Simulation summary

| crystal | space group | method | remark | bulk modulus [GPa] |
|---|---|---|---|---|
| FeNbO$_{4}$ | Cmmm | DFT (PBEsol) | not the ground state | 190 |
| AgIn$_{2}$ | Fm$\bar{3}$m | DFT (r2SCAN) | - | 55 |
| Sb$_{3}$AsO$_{4}$F$_{4}$ | P1 | rVV10 | - | 17 |
| Cd$_{7}$S$_{3}$Te$_{4}$ | Imm2 | DFT (PBEsol) | - | 47 |